Q: What does HSE06 give for rhombohedral In29 Ir3 O48 [R3̄]?
A: The mass per unit volume is 7.57 g/cm3 and the formation energy with respect to competing phases is 11 meV/atom.

Task: estimate the r²SCAN result for tetragonal Ba4 Ca1 Sb1 Si2 [I4/mcm] (remark: the magnetic order is undecided).
Answer: maximum atomic magnetic moment μ_max 0.05 Bohr magnetons, net magnetization 0.03 T and magnitude of the spin polarisation P at the Fermi energy 51 %

Task: estimate the r²SCAN result for monoclinic dialuminum tritelluride [Cc].
Answer: ΔH_f -0.54 eV per atom
In the lab, Al2Te3 (phase not stated) shows a formation enthalpy of -78 kcal/mol (298 K, combustion microbomb calorimetry).

Task: estimate the HSE06 result for orthorhombic Gd2 Mn2 O7 [Ima2].
Answer: computed minimum direct band gap 3.12 eV

Task: estimate the r²SCAN result for CaYMg17 [R3m].
Answer: mass per unit volume 1.94 g/cm3, formation energy with respect to competing phases 14 meV/atom, cohesive energy 1.89 eV per atom and total DOS at the Fermi energy 0.42 per eV per atom

Task: estimate the r2SCAN+rVV10 result for dimorphite (tetraarsenic trisulfide).
Answer: bulk modulus B 12 GPa
Measurements on it find a bulk modulus of 17 GPa (β, 298 K, isothermal).

Q: What does r²SCAN give for double perovskite Ca₂GaTaO₆(010) surface (a different cut)?
A: The E_surf is 1.47 J/m2.

Task: estimate the r²SCAN result for orthorhombic Ga4 Sc1 Y1(011) surface [Imm2].
Answer: E_surf 1.10 J/m2